GdPdBi (F-43m) / HSEsol / heat of formation: -1.16 eV/atom
tellurium(IV) chloride (C2/c) / revPBE+D3 / heat of formation: -0.74 eV/atom [experimental value: formation enthalpy -77.2 kcal/mol, or -0.67 eV/atom (298 K)]
CdCuO6Se2 (P2_1/c) / PBE0 / heat of formation: -0.90 eV/atom
lutetium nickel borocarbide (I4/mmm) / LDA / heat of formation: -0.56 eV/atom